We ran WC on BrNbSb (space group P3m1) and found that its DOS within ~0.2 eV of E_F is 0.663 states/eV per atom and its mean Fermi velocity ⟨v_F⟩ is 3.618 10⁵ m/s.
When CTa (space group P6₃/mmc) is calculated with LAK, the DOS within ~0.2 eV of E_F is 0.392 states/eV per atom and the mean Fermi velocity ⟨v_F⟩ is 6.714 10⁵ m/s.
We ran rev-vdW-DF2 on AlNi (space group P-3m1) (in the TiAl lattice) and found that its DOS within ~0.2 eV of E_F is 0.770 states/eV per atom and its mean Fermi velocity ⟨v_F⟩ is 3.774 10⁵ m/s.
We ran RPBE on AgLi₂Sn (space group F-43m) and found that its DOS within ~0.2 eV of E_F is 0.254 states/eV per atom and its mean Fermi velocity ⟨v_F⟩ is 10.50 10⁵ m/s.
When HfPd₅ (space group F-43m) (under 10 GPa pressure) is calculated with PBE, the DOS within ~0.2 eV of E_F is 0.661 states/eV per atom.
When rocksalt NV is calculated with r2SCAN, the DOS within ~0.2 eV of E_F is 0.836 states/eV per atom and the mean Fermi velocity ⟨v_F⟩ is 4.452 10⁵ m/s.
We ran rVV10 on NiSbSe₃ (space group C2/m) (under 4.5 GPa pressure) and found that its DOS within ~0.2 eV of E_F is 0.574 states/eV per atom.
When AgAuCuSn (space group F-43m) is calculated with PBEsol, the DOS within ~0.2 eV of E_F is 0.227 states/eV per atom and the mean Fermi velocity ⟨v_F⟩ is 10.99 10⁵ m/s.
We ran optB88-vdW on Ga₂Ta₃ (space group P4/mbm) (+2% biaxial strain parallel to (110)) and found that its DOS within ~0.2 eV of E_F is 0.367 states/eV per atom.
When AlGeNTi (space group P-6m2) is calculated with r2SCAN (remark: doubtful), the DOS within ~0.2 eV of E_F is 0.302 states/eV per atom.
When ordered W₀.₅Mo₀.₅N (space group P-3m1) (-0.5% biaxial strain parallel to (0001)) is calculated with PBEsol, the DOS within ~0.2 eV of E_F is 0.431 states/eV per atom, the mean Fermi velocity ⟨v_F⟩ is 7.502 10⁵ m/s, the strain energy is 1.162 meV/atom and the average in-plane stress (σ_xx + σ_yy)/2 (tensile > 0) is -3.639 GPa.
When orthorhombic PtSi (space group Pnma) (-1.5% biaxial strain in the (010) plane) is calculated with r2SCAN, the DOS within ~0.2 eV of E_F is 0.212 states/eV per atom, the strain energy is 5.261 meV/atom and the average in-plane stress (σ_xx + σ_yy)/2 (tensile > 0) is -4.021 GPa.
We ran LDA on NbP (space group Fm-3m) and found that its DOS within ~0.2 eV of E_F is 0.758 states/eV per atom.
We ran PW91 on AgAl (space group R-3m) (-3% uniaxial strain parallel to [1-100]) and found that its DOS within ~0.2 eV of E_F is 0.327 states/eV per atom.
We ran LDA on hcp Cu (space group P6₃/mmc) (-2% biaxial strain parallel to (0001)) and found that its DOS within ~0.2 eV of E_F is 0.310 states/eV per atom, its mean Fermi velocity ⟨v_F⟩ is 10.40 10⁵ m/s, its strain energy is 10.91 meV/atom and its average in-plane stress (σ_xx + σ_yy)/2 (tensile > 0) is -8.447 GPa.
When TeZr (space group Fm-3m) is calculated with PBEsol, the DOS within ~0.2 eV of E_F is 0.974 states/eV per atom.
We ran PBEsol on ordered Hf₀.₅Zr₀.₅N (space group P-6m2) (-1.6% uniaxial strain parallel to [1-100]) and found that its DOS within ~0.2 eV of E_F is 0.264 states/eV per atom, its strain energy is 4.374 meV/atom and its applied uniaxial stress (σ > 0 for tension) is -7.509 GPa.
We ran PBEsol on Co5PdNi4 (space group P3m1) (-0.75% biaxial strain in the (0001) plane) and found that its DOS within ~0.2 eV of E_F is 1.027 states/eV per atom, its spin polarization ratio near the Fermi energy is -68.20 %, its largest local magnetic moment (spin contribution) is 1.739 μ_B, its strain energy is 1.956 meV/atom and its average in-plane stress (σ_xx + σ_yy)/2 (tensile > 0) is -3.531 GPa.
When simple hexagonal Sn is calculated with RPBE+D3, the DOS within ~0.2 eV of E_F is 0.515 states/eV per atom and the mean Fermi velocity ⟨v_F⟩ is 13.79 10⁵ m/s.
We ran r2SCAN on Ge₂LaNi₂ (space group I4/mmm) and found that its DOS within ~0.2 eV of E_F is 0.748 states/eV per atom.
We ran PBEsol on Al₄As₃N (space group P-43m) (remark: doubtful) and found that its DOS within ~0.2 eV of E_F is 0.042 states/eV per atom.
We ran PBE on Zr3CN2 (space group P-3m1) and found that its DOS within ~0.2 eV of E_F is 0.306 states/eV per atom, its direction-averaged Drude plasma frequency is 6.985 eV, its basal-plane Drude plasma energy ħω_p is 7.036 eV, its intraband plasma energy for polarisation parallel to the c axis is 6.883 eV, its (ρλ)_avg over directions is 8.924 10⁻¹⁶ Ω m² and its (ρλ)_ab is 8.843 10⁻¹⁶ Ω m².
We ran LDA on a 2D form of S₂Ta and found that its DOS within ~0.2 eV of E_F is 0.499 states/eV per atom.
We ran PBEsol on BiCrMoSb₃ (space group Pm) (+1.2% uniaxial strain parallel to [100]) and found that its DOS within ~0.2 eV of E_F is 0.847 states/eV per atom, its spin polarization ratio near the Fermi energy is -25.49 %, its largest local magnetic moment (spin contribution) is 2.607 μ_B, its strain energy is 1.029 meV/atom and its applied uniaxial stress (σ > 0 for tension) is 1.166 GPa.